fluorinated monoclinic HfO2(-111), with 18.3 F per nm², then modified (O replaced by 2 F: 2.3 per nm²), recoil ejection of HfF4 from the surface, kick along the outward normal to the group HfF4 as a whole with ligands that it shared with its neighbours, which has 3 Hf-F and 2 F-Hf bonds to the surface and whose Hf lies 1.52 Å below the highest atom, 1.31 nm² cell at 0 K; r²SCAN molecular dynamics (remark: not checked against measurements); outward kinetic energy left to the HfF4 once it has escaped (estimated after a recoil of 15.18 eV): 5.11 eV